AM05 run on K2Si2O5 (Cc, No. 9) finished: lattice constant a = 16.748 Å, lattice constant b = 11.325 Å, lattice constant c = 10.066 Å, cell angle β = 116.80 degrees